{"compound": "amorphous InGaZnO4 of low density (5.53 g/cm³)", "system": "13 non-hydroxyl O atoms (those within 4 Å of the defect) at interstitial H (charge +1; as a hydroxyl; nearest metals Ga at 2.3 Å, In at 2.8 Å, In at 2.9 Å, In at 3.2 Å and In at 3.3 Å)", "method": "r2SCAN", "remark": "not checked against measurements; a learned potential made the glass; without the cell's charged background, about 0.2 eV higher per unit of positive charge", "mean initial-state ΔE_B(O 1s) relative to the same atoms with no defect [eV]": 0.14}